[ωB97M-V/SMD//B3LYP-D4] the first transition state in the aqueous cleavage of the Ti-N bond of Ti(OH)3-NHTi(OH)3 (a cluster model of the oxidised surface of a nitride of Ti) by oxalic acid, 3 further explicit waters, etchant at 1 mol/L, a path on which the metal first binds the new group; at this point: Ti-O forms: Ti-N Wiberg bond order (bond to the leaving group) = 0.46, intrinsic atomic orbital charge on the central Ti = 1.39 e, intrinsic atomic orbital charge on the leaving N = -0.91 e, Ti-O Wiberg bond order (forming bond) = 0.05
[ωB97M-V/SMD//B3LYP-D4] third transition state in the aqueous cleavage of the Ti-N bond of Ti(OH)3-NHTi(OH)3 (a cluster model of the oxidised surface of a nitride of Ti) by H2SO4, 3 further explicit waters, etchant at 1 mol/L, its parts already together, a path on which the metal first binds the new group; at this point: Ti-N breaks: Ti-N Wiberg bond order (bond to the leaving group) = 0.07, intrinsic atomic orbital charge on the central Ti = 1.47 e, intrinsic atomic orbital charge on the leaving N = -0.86 e